Computed values

formula  case  theory  normal translational energy of SiF at t = 101.8 fs [eV]  normal translational energy of SiF at t = 128.8 fs [eV]
F-modified (100) Si (2×1 reconstruction, starting termination of 1 OH + 1 H per dimer, OH on one side of the row only, 0.8 F-for-OH substitutions per nm²)  recoil ejection of SiF from the surface, 1.18 nm² cell, 0 K, one simulation of a 8.701 eV kick along the outward normal to the whole SiF unit, which is anchored by 3 Si-Si bonds and whose Si sits 2.11 Å below the top atom  r2SCAN molecular dynamics  0.97  0.69